First-principles data

When a lutetium dopant on an yttrium site in YRu3B2 (yttrium ruthenium boride) (P6/mmm, #191) (16.7% Lu-doped) is calculated with r²SCAN, the a-axis lattice constant is 5.475 Å, the length of lattice vector c is 3.019 Å, the average distance from the dopant site to its 20 nearest neighbors is 3.117 Å and the relative change in mean atomic volume is -0.262 %.
We ran r²SCAN on a zinc dopant on an aluminum site in intermetallic RuCuAl4 (P4/mmm, #123) (6.25% Zn-doped) and found that its a-axis lattice constant is 4.276 Å, its length of lattice vector c is 5.395 Å, its average distance from the dopant site to its 10 nearest neighbors is 2.755 Å and its relative change in mean atomic volume is -0.035 %.
When cadmium (Fm-3m, #225) is calculated with r²SCAN, the a-axis lattice constant is 4.432 Å, the density ρ is 8.577 g/cm³, the average nearest-neighbor distance is 3.134 Å and the mean Cd–neighbor distance (12 nearest neighbors) is 3.134 Å. Measurements on Cd (hcp, P63/mmc) find a density of 8.642 g/cm³ (298 K, X-ray).
We ran PBE on Mg3Au (P63/mmc) and found that its a-axis lattice constant is 4.712 Å, its length of lattice vector c is 8.511 Å, its density ρ is 5.476 g/cm³, its average nearest-neighbor distance is 2.752 Å and its shortest nearest-neighbor distance is 2.721 Å. When it is measured, a = 4.63, c = 8.44 Å (DO_18).
We ran r²SCAN on a titanium dopant on a niobium site in Zr2TaNbN4 (zirconium tantalum niobium nitride) (Pmm2, #25) (1/4 substitution) and found that its a-axis lattice constant is 3.066 Å, its cell parameter along the b axis is 5.504 Å, its length of lattice vector c is 5.329 Å, its average distance from the dopant site to its 6 nearest neighbors is 2.204 Å and its relative change in mean atomic volume is -0.507 %.
We ran PBE on a gallium dopant on an aluminum site in Nb3AlC2 (niobium aluminum carbide) (P63/mmc, #194) (25% Ga-doped) and found that its a-axis lattice constant is 3.125 Å, its length of lattice vector c is 19.14 Å, its average distance from the dopant site to its 12 nearest neighbors is 2.990 Å and its relative change in mean atomic volume is -0.088 %.
When CdSnSbBi (R3m, #160) is calculated with PBEsol, the a-axis lattice constant is 4.692 Å and the length of lattice vector c is 22.43 Å.
When a tin dopant on a silicon site (site 2 of 2) in GeSi3O8 (C2, #5) (1/6 substitution) is calculated with PBEsol, the a-axis lattice constant is 7.166 Å, the cell parameter along the b axis is 7.136 Å, the length of lattice vector c is 7.093 Å, the average distance from the dopant site to its 4 nearest neighbors is 1.925 Å and the relative change in mean atomic volume is 3.711 %.
When an aluminum dopant on a germanium site (site 2 of 5) in Ge5Si3 (P3m1, #156) (1/20 substitution) is calculated with r²SCAN, the a-axis lattice constant is 3.933 Å, the length of lattice vector c is 12.96 Å, the average distance from the dopant site to its 4 nearest neighbors is 2.430 Å and the relative change in mean atomic volume is 0.336 %.
We ran PBEsol on a sulfur dopant on a selenium site (next to 4 Zn) in Cd2Zn3Se3Te2 (Cm, #8) (1/9 substitution) and found that its a-axis lattice constant is 7.287 Å, its cell parameter along the b axis is 4.208 Å, its length of lattice vector c is 17.55 Å, its average distance from the dopant site to its 4 nearest neighbors is 2.411 Å and its relative change in mean atomic volume is -0.891 %.
When a phosphorus dopant on a sulfur site (site 3 of 3) in W2Mo3S3Se7 (Cm, #8) (1/6 substitution) is calculated with r2SCAN+D3(BJ), the a-axis lattice constant is 12.74 Å, the cell parameter along the b axis is 3.282 Å, the length of lattice vector c is 14.74 Å, the average distance from the dopant site to its 3 nearest neighbors is 2.411 Å and the relative change in mean atomic volume is -0.981 %.
We ran PBEsol on Sc2In2AlN5 (scandium indium aluminum nitride) (R3m, #160) and found that its a-axis lattice constant is 3.159 Å and its length of lattice vector c is 38.61 Å.
We ran PBEsol on an oxygen dopant on a nitrogen site (site 3 of 4) in WMoN2 (tungsten molybdenum nitride) (P3m1, #156) (1/16 substitution) and found that its a-axis lattice constant is 5.669 Å, its length of lattice vector c is 5.702 Å, its average distance from the dopant site to its 6 nearest neighbors is 2.237 Å and its relative change in mean atomic volume is 0.184 %.
We ran r²SCAN on a bismuth dopant on a tellurium site (site 2 of 4) in MgCd4STe4 (Cm, #8) (1/20 substitution) and found that its a-axis lattice constant is 15.01 Å, its cell parameter along the b axis is 4.519 Å, its length of lattice vector c is 11.10 Å, its average distance from the dopant site to its 4 nearest neighbors is 2.837 Å and its relative change in mean atomic volume is 0.251 %.
We ran r²SCAN on a silicon dopant on a phosphorus site in Na4HgP2 (sodium mercury phosphide) (R-3m, #166) (1/8 substitution) and found that its a-axis lattice constant is 4.992 Å, its length of lattice vector c is 25.73 Å, its d_avg (doped site to nearest atom) is 2.419 Å and its relative change in mean atomic volume is 1.320 %.
We ran PBEsol on Mg4ZnO5 (magnesium zinc oxide) (Immm, #71) and found that its a-axis lattice constant is 2.989 Å, its cell parameter along the b axis is 4.221 Å, its length of lattice vector c is 14.93 Å, its density ρ is 4.278 g/cm³, its average nearest-neighbor distance is 2.103 Å and its shortest nearest-neighbor distance is 2.093 Å.